Calculations on ordered Ge₀.₅Si₀.₅O₂ [C222₁] (on the lattice of SnSiO4) with r²SCAN yield a hole mass (harmonic mean over directions) of 2.486 m_e. With PBEsol, we obtain for CdS [P6₃mc] (at 12 GPa) a lattice constant a of 3.935 Å, a lattice constant c of 12.88 Å, a density of 5.559 g/cm³ and a mean distance to the nearest neighbour of 2.411 Å. As measured, CdS (wurtzite, zincblende) at ambient pressure has a density of 4.82 g/cm³ (300 K). Calculations on NaAg₂PS₄ [I4̄2m] with PBE (remark: doubtful: it includes the strain energy of another functional's geometry) yield a formation energy of -0.4 eV/atom. Calculations on Ge2Sc2Te5 [Cm] with MACE-MPA-0 (machine-learned potential) (remark: without LO-TO splitting) yield a highest zone-center phonon frequency of 181 cm-1. With PBE, we obtain for Mg₃N₂O₈ [P2₁/c] (-2% uniaxial strain along [001]) a longest distance from Mg to its first shell of neighbours of 2.166 Å and a mean transverse strain of 0.361 %. Calculations on IrCo₃GeSi₃ [R3] (+1% uniaxial strain along [11-20]) with PBEsol yield a lattice constant c of 7.894 Å, a density of 9.358 g/cm³, a mean distance to the nearest neighbour of 2.342 Å, a shortest distance from Co to its first shell of neighbours of 2.327 Å, a longest distance from Co to its first shell of neighbours of 2.834 Å and a mean transverse strain of -0.305 %. With PET-OMAD-S (machine-learned potential), we obtain for ordered W₀.₅Mo₀.₅O₃ [P4/mmm] a shear modulus (Hill average) of 120.0 GPa, a Young's modulus (Hill average) of 305.8 GPa, an elastic constant C11 of 590.4 GPa, an elastic constant C12 of 44.09 GPa, an elastic constant C13 of 44.98 GPa and an elastic constant C33 of 587.8 GPa. Calculations on MoFe₂Al [Fm3̄m] with LDA yield a volume of 12 Å³/atom. Calculations on ordered Ga₀.₂Al₀.₈P [Cm] with PBEsol yield a volume of 20 Å³/atom. With PET-OMAD-S+D3(BJ) (machine-learned potential), we obtain for Ga₇P₄Sb₃ [Cm] (Cm order with 52% unlike pairs) a formation energy of -0.2 eV/atom. With EAM (force field), we obtain for Fe₄Co₃Ni [I4/mmm] a lowest optical phonon at the zone centre (negative if imaginary) of 140.4 cm⁻¹. With PBEsol, we obtain for Li2TaNbO6 [R3] (at 6 GPa) a hole mass (harmonic mean over directions) of 2.307 m_e.